Simulation summary

| Crystal | Space group | System | Method | Remark | Result |
|---|---|---|---|---|---|
| Si3H8 adsorbed on Si-terminated NiSi2(111) | - | - | rev-vdW-DF2 | this method missed its lab check on binding energies | harmonic free energy of adsorption at 10 Pa (200 °C) 0.71 eV; harmonic free energy of adsorption at 10 Pa (300 °C) 0.95 eV; harmonic free energy of adsorption at 10 Pa (400 °C) 1.19 eV |
| a single Ru adatom on Mo(110) with Sb in a quarter of its top layer | - | - | transition-state theory on RPBE with r²SCAN+rVV10's prefactor | not checked against measurements; the adatom is partly embedded, or the surface buckles under it; the added element's arrangement is assumed | rate per path of hopping in the easiest direction (25 °C) 1.4e-05 s⁻¹; rate per path of hopping in the easiest direction (100 °C) 0.040 s⁻¹; rate per path of hopping in the easiest direction (250 °C) 330 s⁻¹; rate per path of hopping in the easiest direction (400 °C) 50000 s⁻¹ |
| an isolated pair of neutral Rb and Os atoms | - | lowest electronic state found, relative to the separate atoms | scalar-relativistic r²SCAN | not checked against measurements | interaction energy (0.35 Å apart) 9544.7 eV; interaction energy (0.4 Å apart) 6562.2 eV; interaction energy (0.45 Å apart) 4624.1 eV; interaction energy (0.5 Å apart) 3285.9 eV; interaction energy (0.6 Å apart) 1729.9 eV; interaction energy (0.7 Å apart) 987.8 eV |
| bare amorphous InGaZnO4 | - | N atom (bonded to 2 H and N, and to Zn of the surface; donating an H bond to O; one of 2 alike) of intact adsorbed N2H4, coverage 0.86 per nm² | PBEsol ΔSCF on r²SCAN+rVV10 geometries | its lab check passed, but had no case like this; one small patch, and a learned potential made the glass | core-level N 1s binding energy (from the vacuum level of the adsorbate-free surface, calibrated to one measured line) 407.49 eV |
| polar orthorhombic (Pca21) ZrO2 with Ge on 6.25% of the cation sites | - | (001) film at +2% biaxial strain, one quasi-random Zr30Ge2O64 cell, single domain, axis 1 the long one and 3 along the polarization as counted from fluorite | r²SCAN+rVV10 | not checked against measurements | elastic constant C11 207 GPa; elastic constant C22 347 GPa; elastic constant C33 344 GPa; elastic constant C23 120 GPa; elastic constant C13 65 GPa; elastic constant C12 67 GPa |
| Rh$_{2}$Si | No. 62 | (011) surface, outer planes as cut: Si2/Rh2/Rh2/Rh2 at depths of 0.0/0.1/1.1/1.4 Å, axes: 5.5 × 3.9 × 7.4 Å | rev-vdW-DF2 | not checked against measurements | work function 4.9 eV |
| gas-phase electron-impact dissociative ionization e + BFCl$_{2}$ → BFCl⁺ + Cl + 2e | - | - | B2GP-PLYP-D3(BJ)//ωB97X-D3(BJ) | not checked against measurements | thermochemical threshold energy at 0 K 12.92 eV |
| clean platinum (111) surface | - | reaction [C2H5O]* + Ru(tmm)(CO)3 → [C2H5O]Ru(tmm)(CO)2* + CO (Ru(tmm)(CO)3 = tricarbonyl(trimethylenemethane)ruthenium) at a full inhibitor layer of ethanol (bound by EtOH → C2H5O* + ½ H2; 4.2 per nm²), less one molecule per cell,, 1.67 nm² supercell, gas pressure 10 Pa | transition-state theory on r²SCAN+rVV10 | not checked against measurements; with estimated vibrations | log10 of the net rate per site in s⁻¹, ignoring competing reactions (150 °C) -13.2; log10 of the net rate per site in s⁻¹, ignoring competing reactions (250 °C) -11.0; log10 of the net rate per site in s⁻¹, ignoring competing reactions (350 °C) -9.5 |
| amorphous In-Zn oxide (In:Zn = 5:1) | - | Zn atom (bonded to 4 O; 3.15 Å from the defect) at an O vacancy holding one H (charge +1; as H on metal; the missing O was bonded to 4 In and 1 Zn; nearest metals Zn at 1.9 Å, In at 2.4 Å, In at 2.6 Å, In at 2.8 Å and In at 2.8 Å) | HSE06 on r²SCAN geometries | such values missed their lab check; a learned potential made the glass | quadrupole coupling C_Q of ⁶⁷Zn -22.8 MHz |
| monoclinic Hf$_{0.5}$Zr$_{0.5}$O$_{2}$, space group P21/c, doped with calcium (6.25% of cation sites) and containing 3.12% compensating oxygen vacancies | - | zero stress, one Hf$_{15}$Zr$_{15}$Ca$_{2}$O$_{62}$ special quasirandom structure (SQS) | PBEsol | not checked against measurements | shortest edge of the pseudocubic cell 5.128 Å; middle edge of the pseudocubic cell 5.208 Å; longest edge of the pseudocubic cell 5.297 Å |
| product complex of the gas-phase reaction Al(CH3CH(CH3)O)(CH3)2 + HOSiH2OSiH2OH → Al(OSiH2OSiH2OH)(CH3)2 + CH3CH(CH3)OH | - | singlet; second reactant: a molecular model of a pair of neighbouring silanols; surface modeled: silica | PBE0-D3(BJ)//ωB97X-D3(BJ) | not checked against measurements | enthalpy at 298 K relative to the separated reactants -160.5 kJ/mol |
| dissociative electron ionisation of an isolated CF$_{3}$SF$_{5}$ molecule giving neutral SF$_{4}$CF$_{3}$, F⁺ and 2 outgoing electrons | - | parent molecule: trifluoromethylsulfur pentafluoride | PBE0-D3(BJ)//ωB97X-D3(BJ) | not checked against measurements | thermochemical threshold energy at 0 K 21.57 eV |
| baddeleyite-type hafnium(IV) oxide | - | vacancy–H complex (V$_{\mathrm{O}}$–H$_{\mathrm{i}}$), charge -1, on the O site with 4 Hf at 2.14 to 2.25 Å, atom: Hf with 1 H at 1.97 Å and 6 O at 2.07 to 2.28 Å, 2.0 Å from the defect | r2SCAN | - | Bader charge of Hf (ground state) 2.33 e; change in the Bader charge of Hf (from the perfect crystal) -0.32 e |
| rhodium (100) surface, bare before adsorption, with 0.9 × 10¹⁴ O atoms/cm² adsorbed | - | removal of one surface atom as Rh(g), surface unit cell of 1.15 nm² | rev-vdW-DF2//r²SCAN+rVV10 | not checked against measurements; an upper bound | removal energy (at the easiest site found, with any ligands taken from the surface) 6.55 eV |
| *Al(CH$_{3}$CH(CH$_{2}$)CH$_{3}$)2F → *Al(CH$_{3}$CH(CH$_{2}$)CH$_{3}$)2 + *F on RhAl(110) (Al/Rh termination) | - | - | r²SCAN+rVV10//rev-vdW-DF2 | this method puts whole depositions too far uphill | reaction energy (each species adsorbed separately) 0.65 eV |
| full-Heusler LuNi$_{2}$Sn | - | r2SCAN-optimized geometry | LAK + Boltzmann transport with a constant relaxation time | the same calculation in r2SCAN missed its lab check on Hall coefficients for a constant mean free path | ordinary weak-field Hall coefficient at 295 K (negative if electron-like) 4.16 ×10⁻¹⁰ m³/C |
| a-SiC:H (42 at.% H, Si$_{40}$C$_{44}$H$_{60}$) | - | reaction Si-Si + NH3 → Si-NH2 + H-Si of one molecule with one Si-Si bond, at one 2.39 Å bond picked for a low transition state, with the attacked Si bonded to 2 C and 2 Si, and the leaving Si to 1 H, 2 C and 1 Si at angles of 98°, 116° and 116° to the bond | r²SCAN+rVV10 | the glass is a bond-switching model | zero-point correction to the energy of the molecule beside the bond before it reacts (relative to the free gas and the empty glass) 0.08 eV; zero-point correction to the transition-state energy (relative to the free gas and the empty glass) 0.05 eV; zero-point correction to the reaction energy (from the free gas and the empty glass) 0.03 eV |
| uncharged 180° domain wall in a CuInP2S6-type monolayer of CuInP2S6 | - | at +2% biaxial strain, started between two rows of mobile ions, two walls per 2 cells | r²SCAN+rVV10 | not checked against measurements; the wall may be at a saddle, and functionals differ widely | wall energy (negative if stripes are preferred) -9.88 meV/Å; peak polar displacement between the walls as a share of the uniform layer's 1.03 |
| amorphous In-Ga oxide (In:Ga = 1:1) | - | In atom (neighbours O at 2.10, 2.12, 2.18, 2.19, 2.24 and 2.28 Å; nearest metal Ga at 3.21 Å), defect-free, quenched sample 1 | r2SCAN | not checked against measurements; a learned potential made the glass | initial-state In 1s binding-energy shift (relative to its element's mean in the defect-free film) -0.28 eV |
| amorphous In-Ga-Zn oxide (In:Ga:Zn = 2:2:1) | - | O atom (bonded to 2 In and 2 Ga; 3.47 Å from the defect) at interstitial H (charge -1; as H on metal; nearest metals In at 1.8 Å, In at 2.1 Å, Ga at 3.3 Å, Zn at 3.4 Å and In at 3.6 Å) | HSE06 on r²SCAN geometries | such values missed their lab check; a learned potential made the glass; usually not the lowest form at this charge; the sign means little, as η is near 1 | quadrupole coupling C_Q of ¹⁷O 2.64 MHz |
| unmodified anatase TiO$_{2}$(001) | - | etch step Br2(g) → Br and Br, at the surface (Br2 breaking its Br-Br bond), surface unit cell of 1.28 nm² | HSE06-D3(BJ)//r²SCAN+rVV10 | not checked against measurements | adsorption energy before reaction (negative if bound) -1.13 eV |
| the reaction Ru(tmm)(CO)3(g) + 1/2 Si2H6(g) → RuSi(s) + 2 C2H4(g) + 3 CO(g) + 1/2 H2(g) | - | tmm: trimethylenemethane | ωB97M(2) with measured sublimation enthalpies and rev-vdW-DF2's formation energy of the solid | the same calculation in ωB97M-V missed its lab check | reaction enthalpy at 298 K 0.64 eV |
| (0001) face of wurtzite-structure ZnO after hydroxylation, carrying 5.6 OH bridges per nm² | - | O atom (bonded to H and C, and to Zn of the surface; donating an H bond to O) of intact adsorbed acetic acid, coverage = 0.92/nm2 | r²SCAN on r²SCAN+rVV10 geometries | the slab has an unscreened polarization field; at best metastable, as a reacted form is lower; a bond of the surface opens | Bader charge of O (ground state) -1.21 e; Bader charge of O (with the core hole, counting its charge) -0.77 e; adsorbate's gain of Bader electrons with the core hole (which overstates the charge transfer) 0.30 |
| gas-phase silylation SiHCl3 + SiHCl3 → Si2Cl6 + H2 | - | - | transition-state theory with Eckart tunneling on r²SCAN-D4//ωB97X-D3(BJ) | not checked against measurements | log10 of the rate constant in cm³ molecule⁻¹ s⁻¹ (100 °C, high-pressure limit) -52.0; log10 of the rate constant in cm³ molecule⁻¹ s⁻¹ (200 °C, high-pressure limit) -44.3; log10 of the rate constant in cm³ molecule⁻¹ s⁻¹ (300 °C, high-pressure limit) -39.1; log10 of the rate constant in cm³ molecule⁻¹ s⁻¹ (400 °C, high-pressure limit) -35.5 |